r2SCAN+rVV10 gives interstitial H near the interface of amorphous Al2O3 on SnO(001) (0.0 Å into the SnO from interface 1, bonded to 1 O at charge +1, bonded to 1 Sn at charge -1) (remark: one site in one model; one charge is only metastable; includes a wider rearrangement of the stack; the H stays a proton, with its electrons on the stack's own atoms; the same calculation in HSE06 missed its lab check) an Et − Ev (0/-1), SnO of 0.00 eV.